Simulation summary

We ran B2GP-PLYP-D3(BJ)//ωB97X-D3(BJ) on gaseous RuI3 (name: ruthenium triiodide) (remark: not checked against measurements) and found that its vertical ionization energy is 8.09 eV and its adiabatic electron affinity is 3.56 eV.
We ran r2SCAN+rVV10 on a shorted capacitor of polar (Pca21) Hf0.5Zr0.5O2 (001) between Si-ended MoSi2(001) electrodes (8 cation planes thick, ordered alloy, tetragonal MoSi2 strained to fit the film, abrupt single-domain model, polarization counted from cubic fluorite, polarized from bottom to top, with one O moved from the film's outermost layer into the electrode at the bottom interface, one per 53 Å², neutral cell, planes counted from the interface that the polarization points away from) (remark: not checked against measurements) and found that its defect-induced band shift relative to the Fermi level in cation plane 1 is -0.20 eV, its defect-induced band shift relative to the Fermi level in cation plane 2 is -0.24 eV, its defect-induced band shift relative to the Fermi level in cation plane 3 is -0.20 eV, its defect-induced band shift relative to the Fermi level in cation plane 4 is -0.17 eV, its defect-induced band shift relative to the Fermi level in cation plane 5 is -0.13 eV and its defect-induced band shift relative to the Fermi level in cation plane 6 is -0.09 eV.
We ran r²SCAN on an In atom (bonded to 5 O; to 6 O without the defect; 3.79 Å from the defect) at an O vacancy (charge 0; the missing O was bonded to 2 In and 1 Ga; nearest metals In at 2.0 Å, In at 2.4 Å, Ga at 2.6 Å, Zn at 3.1 Å and In at 3.8 Å) in amorphous In-Ga-Zn oxide (In:Ga:Zn = 1:1:2) (remark: such values missed their lab check, which had only other elements; a learned potential made the glass) and found that its quadrupole coupling C_Q of ¹¹⁵In is -138 MHz and its field-gradient asymmetry η is 0.54.
When AlMe2F adsorbed on α-cristobalite SiO2(101) with 4.9 single silanols per nm² (molecular adsorption, coverage 0.61 nm⁻²) is calculated with r2SCAN+rVV10, the net Bader charge on the adsorbate is 0.03 e and the vacuum level shift on adsorption is 0.12 eV.
When an O atom (bonded to 3 In and 1 Ga; to 3 In without the defect; 2.81 Å from the defect) at interstitial H (charge +1; as a hydroxyl; nearest metals In at 2.5 Å, In at 2.7 Å, In at 2.7 Å, Ga at 2.7 Å and Ga at 2.8 Å) in amorphous InGaZnO4 is calculated with r²SCAN (remark: such values missed their lab check; a learned potential made the glass), the quadrupole coupling C_Q of ¹⁷O is 3.04 MHz and the field-gradient asymmetry η is 0.72.
When N2 on Ru(0001) precovered with 0.25 ML O in hcp sites, (2×2) cell (molecular adsorption, coverage 0.99 nm⁻²) is calculated with r2SCAN+rVV10, the net Bader charge on the adsorbate is -0.18 e and the work function change on adsorption is 0.03 eV.
When a Zn atom (neighbours O at 1.93, 1.93 and 1.93 Å; nearest metal In at 2.95 Å; 1.82 Å from the defect) at an O vacancy (charge +1; the missing O was bonded to 3 In and 1 Zn; nearest metals Zn at 1.8 Å, In at 2.1 Å, In at 2.1 Å, In at 2.9 Å and In at 3.1 Å) in amorphous In-Zn oxide (In:Zn = 1:1) is calculated with HSE06 on r2SCAN geometries (remark: not checked against measurements; a learned potential made the glass; it may ionize in a larger cell; the isotropic part lacks core polarization; this form is never the stable one in HSE06), the isotropic ⁶⁷Zn hyperfine coupling is 141 MHz, the principal ⁶⁷Zn hyperfine value (smallest in size) is 131 MHz, the principal ⁶⁷Zn hyperfine value (middle in size) is 134 MHz and the principal ⁶⁷Zn hyperfine value (largest in size) is 158 MHz.
When the surface reaction Al(N(CH3)2)2(Me-amd)(ads) → Al(N(CH3)2)2(ads) + Me-amd(ads) on CoAl(110) with Al/Co termination (Me-amd: N,N'-dimethylacetamidinate) is calculated with harmonic transition-state theory on rev-vdW-DF2 (remark: this method missed its lab check on barriers; the program warned about an electronic state), the log10 of the forward rate constant in s⁻¹ (200 °C) is 9.5, the log10 of the forward rate constant in s⁻¹ (300 °C) is 10.1, the log10 of the forward rate constant in s⁻¹ (400 °C) is 10.4, the log10 of the backward rate constant in s⁻¹ (300 °C, per site at unit coverages) is 4.6 and the log10 of the reaction probability per collision from the gas (300 °C) is 0.0.
We ran ωB97M-V//ωB97X-D3(BJ) on dissociative electron attachment to gas-phase RhHCl2 yielding RhHCl⁻ + Cl (remark: not checked against measurements; a ground state's spin is unsure) and found that its thermochemical threshold energy at 0 K is 0.63 eV.
We ran RPBE//r2SCAN+rVV10 on the reaction AsH3(g) → AsH2* + H* (dissociative adsorption) at the two atoms of one dimer (bare As and bare As) on clean GaAs(001)-β2(2×4) (top dimer, 2.55 nm² surface cell) (remark: not checked against measurements) and found that its reaction energy (from the separated reactants to the product) is 1.50 eV.
When AlCl3 on the unpassivated (10-10) face of wurtzite ZnO (molecular adsorption, coverage 0.75 nm⁻²) is calculated with RPBE-D3//r2SCAN+rVV10 (remark: not checked against measurements; counts from the monomer, though the vapour can be largely dimers), the adsorption energy (negative if bound) is -3.39 eV.
When Ca on Hf's site next to Si on Hf's site in monoclinic HfO2 in P21/c (charge -2, C1 symmetry, local vibrational mode: the 2nd highest of 2) is calculated with PBEsol at r2SCAN's lattice (remark: its lab check passed, but had no case like this; the structure may be metastable in r2SCAN), the harmonic wavenumber is 843 cm-1.
We ran rev-vdW-DF2 on the dissociation of adsorbed HCOOH into adsorbed COOH and H on O-precovered Mo(110) (10.7 O atoms per nm²) (periodic surface cell of 1.12 square nanometres) (remark: this method missed its lab check on clean surfaces' barriers; the layer rearranges into a lower form than its reference; the layer has a lower arrangement that the search missed; the barrier may be far too high, as the path may not begin at the reactant's lowest pose; counts from the reactant's rearranged layer; the top may be too high, as its layer is in a higher form than the reactant's) and found that its activation barrier from the adsorbed reactant is 0.71 eV and its reverse activation barrier from the separately adsorbed products is 1.38 eV.
When SiH2(NEt2)2 adsorbed on bare bixbyite Y2O3(111) (molecular adsorption, coverage 0.52 nm⁻²) is calculated with ωB97M-V//r2SCAN+rVV10 (remark: not checked against measurements), the adsorption energy (negative if bound) is -2.49 eV.
When the aqueous cleavage of the In-Sb bond of InCl2(H2O)-SbH2 (a cluster model of InSb) by OH⁻ (3 further explicit waters, etchant at 1 mol/L, an alternative to the lowest path found, hydrolysis) is calculated with PBE0-D3(BJ)/SMD//B3LYP-D4 (remark: this method missed its lab check; the metal has fewer neighbors than in many solids, so may react far more easily than its film; the metal may hold too few waters; ωB97M-V's barriers on metals are below measured ones), the Gibbs energy barrier at 25 °C (largest rise from the reactants or any minimum reached first) is 145.3 kJ/mol.
We ran r2SCAN ΔSCF on HSE06 geometries on a Zr atom (bonded to 6 O at 1.91 to 2.22 Å; 1.7 Å into the monoclinic ZrO2 from the interface) in a stack of monoclinic ZrO2(001) on amorphous SiO2 (remark: atoms' shifts narrowly missed their lab check; one small model of the interface) and found that its core-level Zr 3d binding-energy shift (relative to the mean line inside the monoclinic ZrO2) is -0.27 eV.
When an isolated pair of neutral H and Cl atoms (lowest electronic state found, head-on collision, by centre-of-mass energy) is calculated with scalar-relativistic ωB97M-V (remark: not checked against measurements), the distance of closest approach (at 1 eV) is 0.883 Å, the distance of closest approach (at 3 eV) is 0.842 Å, the distance of closest approach (at 10 eV) is 0.745 Å, the distance of closest approach (at 30 eV) is 0.605 Å, the distance of closest approach (at 100 eV) is 0.4148 Å and the distance of closest approach (at 300 eV) is 0.2433 Å.
When an O atom (neighbours In at 2.15 Å (which has 6 O), In at 2.17 Å (6 O), In at 2.18 Å (5 O); 3.96 Å from the defect) at an O vacancy holding one H (charge 0; as H on metal; the missing O was bonded to 2 In and 1 Ga; nearest metals Ga at 1.6 Å, In at 2.2 Å, In at 2.7 Å, Ga at 3.1 Å and Ga at 3.4 Å) in amorphous In-Ga oxide (In:Ga = 1:2) is calculated with LAK on r2SCAN geometries (remark: not checked against measurements; a learned potential made the glass; this form is never the stable one in HSE06), the isotropic ¹⁷O hyperfine coupling is -111 MHz, the principal ¹⁷O hyperfine value (smallest in size) is -100 MHz, the principal ¹⁷O hyperfine value (middle in size) is -101 MHz and the principal ¹⁷O hyperfine value (largest in size) is -134 MHz.
When one Ne atom in Si3N4 (amorphous) (site of lowest insertion energy in one supercell, nearest atom of the unperturbed glass 2.35 Å from its center, tightest contact Ne–N 2.45 Å) is calculated with PBE0-D3(BJ) on r2SCAN+rVV10 geometries (remark: not checked against measurements; a learned potential made the glass), the solution energy (from the free gas, negative if bound) is 0.67 eV.
We ran HSE06 on the Σ9 (114)[1-10] symmetric tilt grain boundary in diamond-cubic Si (remark: not checked against measurements; a lower structure may exist; may depend on the cell's size) and found that its work of separation is 2.81 J/m².
We ran PBEsol on HSE06 geometries on Vac_O in α-Al2O3 in #167 (charge +1, spin 1/2, about C2 symmetry, nucleus: Al with 5 O at 1.84 to 1.95 Å, with the most spin, mean of 2 alike) (remark: the isotropic part lacks core polarization) and found that its isotropic ²⁷Al hyperfine coupling a is 151 MHz and its axial ²⁷Al hyperfine coupling b (A∥ = a + 2b) is 12.6 MHz.
We ran ωB97M-V/SMD//B3LYP-D4 on the aqueous cleavage of the Hf-O bond of Hf(OH)3-OZr(OH)3 (a cluster model of doped or mixed HfO2) by H3PO4 (with 3 extra explicit water molecules and 1 M etchant, route where the new group first attaches to the metal) (remark: this method missed its lab check; in ωB97M-V/SMD it lies below a neighboring minimum, so is no barrier from that side; includes the metal's uptake of water; the metal may hold too few waters; forms with a further bridge, which can be much lower, were left out) and found that its Gibbs energy of the fourth transition state relative to the separated reactants (2 H transfers, 25 °C) is -100.8 kJ/mol and its Gibbs energy of the fifth transition state relative to the separated reactants (Hf-O breaks, 25 °C) is -86.9 kJ/mol.
When H_i in ordered Hf0.5Zr0.5O2 in #7 (polar orthorhombic phase, Hf and Zr in alternate (001) planes, charge 0, spin 1/2, about C1 symmetry, nucleus: Zr with 7 O at 2.03 to 2.29 Å, 3.55 Å from the atom with the most spin) is calculated with r2SCAN on HSE06 geometries (remark: not checked against measurements; this charge is never the stable one), the quadrupole coupling eQVzz/h of ⁹¹Zr is 20.9 MHz.
We ran TASK on r2SCAN geometries on InGaZnO4 (R3m) with Sb on 11.1% of the Ga sites (1.4×10²¹ cm⁻³) (crystal with Ga and Zn in separate layers, periodic array of neutral dopants, at the undoped r2SCAN lattice, no spin-orbit coupling) (remark: not checked against measurements) and found that its shift of the valence band edge on doping (aligned at the host's cores) is 0.011 eV, its spectral weight kept by the valence band edge is 98 % and its share of the valence band edge on Sb is 0.1 %.